Compound, Symmetry, Case, Theory, Maximum host-atom displacement [Å]
W2SSeTe2, P3m1, "neutral H_i, 24-atom supercell", r2SCAN+rVV10, 0.075
HfZrGe2O8, I-4, "neutral O vacancy (site 2 of 2), 24-atom cell", PBEsol, 0.346
SnGe7, Pmm2, "neutral H_i, 32-atom supercell", PBE, 0.481
WMo3S8, Pmm2, "neutral W interstitial, 24-atom cell", PBE+D3(BJ), 0.960